1. BiOBr (001) [P4/nmm] grown on BiOCl (001) [P4/nmm]: r²SCAN+rVV10 work of separation W_sep 0.370 J m-2, shortest distance across the interface 3.65 Å, interfacial dipole -0.0715 eV
2. AlN (0001)A [P63mc] grown on Sc2O2S (0001) [P63/mmc]: r²SCAN+rVV10 work of separation W_sep 3.55 J m-2, shortest distance across the interface 1.78 Å, interfacial dipole -1.86 eV
3. Bi2O2Se (101) [I4/mmm] grown on Ag2ZnSiS4 (010) [Pc]: r²SCAN+rVV10 work of separation W_sep 0.531 J m-2, shortest distance across the interface 1.94 Å, interfacial dipole -1.54 eV
4. Rh (100) [Fm-3m] grown on CaO (100) [Fm-3m]: r²SCAN+rVV10 (remark: this method failed a lab check: work of separation) work of separation W_sep 1.16 J m-2
5. P63/mmc Nb2AlC(0001) on Fm-3m MgO(100): r²SCAN+rVV10 (remark: this method failed a lab check: work of separation) work of separation W_sep 0.928 J m-2
6. TmAu (111) [Pm-3m] grown on Cu (111) [Fm-3m]: r²SCAN+rVV10 work of separation W_sep 2.64 J m-2, shortest distance across the interface 2.58 Å, contact potential difference Φ(TmAu) − Φ(Cu) -1.27 eV
7. Fm-3m CaO(100) on P63mc GaN(11-20): r²SCAN+rVV10 work of separation W_sep 0.876 J m-2, shortest distance across the interface 1.97 Å, interfacial dipole -2.12 eV
8. Pr2O2Se (01-11) [P-3m1] grown on CdTe (110) [F-43m]: r²SCAN+rVV10 work of separation W_sep 0.319 J m-2, shortest distance across the interface 2.30 Å, interfacial dipole -0.711 eV
9. CeO2 (110) [Fm-3m] grown on CuGaS2 (110) [I-42d]: r²SCAN+rVV10 work of separation W_sep 1.34 J m-2, shortest distance across the interface 1.85 Å, interfacial dipole -2.33 eV
10. Ti (10-11) [P63/mmc] grown on MgS (100) [Fm-3m], fit 2: r²SCAN+rVV10 (remark: this method failed a lab check: work of separation) work of separation W_sep 1.67 J m-2
11. BaTiO3 (010) [Amm2] grown on InP (110) [F-43m]: r²SCAN+rVV10 work of separation W_sep 1.14 J m-2, shortest distance across the interface 2.21 Å, interfacial dipole -1.87 eV
12. Ti2O (01-11) [P-3m1] grown on BAs (110) [F-43m]: r²SCAN+rVV10 (remark: this method failed a lab check: work of separation) work of separation W_sep 2.80 J m-2